Calculated properties

## tetragonal Rb₂In₂PbSn [P4mm, #99], +5.4% [001]/[110] shear strain
DFT (LDA) results
remark: doubtful
density of states within about 0.2 eV of the Fermi level: 0.177 states/eV per atom

## orthorhombic CaLaPdAu [Amm2, #38]
MACE-MPA-0 (machine-learned potential) results
bulk modulus: 55 GPa

## monoclinic Ag₂HgCl₂Br₂ [C2, #5], +3.38% [001]/[010] shear strain
DFT-PBEsol results
remark: without LO-TO splitting
highest zone-center phonon: 223 cm-1

## tetragonal La₃ZnSn₂ [P4/mmm, #123]
PET-MAD-S 1.6 (machine-learned potential) results
lowest optical phonon at the zone centre (negative if imaginary): 42.91 cm⁻¹

## monoclinic AgGaSe₂O₈ [C2/m, #12], constrained to the AgInSe₂O₈ lattice
DFT-PBEsol results
calculated smallest direct gap: 1.007 eV

## monoclinic mercury(II) cyanamide (HgCN₂) [P2₁/c, #14], (010) plane strained biaxially by -3%
r²SCAN+rVV10 results
remark: without LO-TO splitting
highest zone-center phonon: 2094 cm-1

## orthorhombic WRuPtPd [Pmmm, #47]
PET-MAD-S 1.6 (machine-learned potential) results
shear modulus (Hill average): 135.6 GPa
Young's modulus (Hill average): 346.7 GPa
Poisson's ratio (Hill average): 0.279
longitudinal speed of sound in a polycrystal: 5.161 km/s
transverse speed of sound in a polycrystal: 2.860 km/s
elastic Debye temperature: 387.3 K

## cubic Mn₃ZnC [Pm3̄m, #221], (110) plane strained biaxially by -2.4%
hybrid DFT (HSE06) results
magnetic moment: 2.20 μB/atom
measured: unstrained Mn3ZnC (perovskite, Pm-3m): saturation moment per atom = 0.948 μB (ferromagnetic, per Mn atom)

## orthorhombic ordered HgSe₀.₅Te₀.₅ [Pmmn, #59]
PBEsol+U+SOC results
calculated band gap: 0.00 eV

## trigonal InAl₂N₃ [P3m1, #156]
DFT (r2SCAN) results
lowest optical phonon at the zone centre (negative if imaginary): 112.0 cm⁻¹
mean lattice thermal conductivity at 300 K: 85.33 W/(m K)
lattice thermal conductivity across the c axis at 300 K: 104.4 W/(m K)
lattice thermal conductivity along the c axis at 300 K: 47.12 W/(m K)
mean lattice thermal conductivity at 300 K with a single isotope of each element: 85.87 W/(m K)

## tetragonal Ga₂SiTe [I4̄2d, #122], -2% axial strain in the [001] direction
PBEsol+D3 results
volume: 25.2 Å³/atom

## KNaAg2Se2 [P-3m1]
DFT (r2SCAN) results
formation energy: -0.77 eV/atom

## tetragonal ordered Mg₀.₅Zn₀.₅S [I4̄2d, #122]
N12-SX results
calculated band gap: 4.20 eV

## RuAl2 [I4/mmm]
DFT (r2SCAN) results
remark: without LO-TO splitting
highest zone-center phonon: 457 cm-1

## C15 LaCo2 [Fd-3m]
vdW-DF-C09 results
remark: without LO-TO splitting
highest zone-center phonon: 253 cm-1

## InGaAl6N8 [P3m1]
DFT (r2SCAN) results
remark: without LO-TO splitting
highest zone-center phonon: 877 cm-1